First-principles data

crystal, space group, case, functional, remark, result, experimental value
tetragonal Sr3Ru4Sn4, I-42m, "neutral native Sr interstitial, 33-atom supercell", r2SCAN+SOC, -, density of states within about 0.4 eV of the Fermi energy 0.648 states/eV per atom, -
Ba2AlTe4, P21/m, "neutral Te vacancy (site 2 of 3), 28-atom cell, from the pure elements", vdW-DF3-opt2, doubtful: it includes the strain energy of another functional's geometry, energy of formation 2.41 eV, -
orthorhombic CoGa2, Cmcm, "(001) slab, 22.4 Å slab", r2SCAN, -, ⟨dNN⟩ 2.410 Å; slab thickness between the outermost nuclei 20.57 Å; shortest nearest-neighbor distance 2.301 Å, -
tetragonal Li2EuGeS4, I-42m, -, r2SCAN, -, calculated band gap Eg 0.34 eV, band gap 2.54 eV (tetragonal)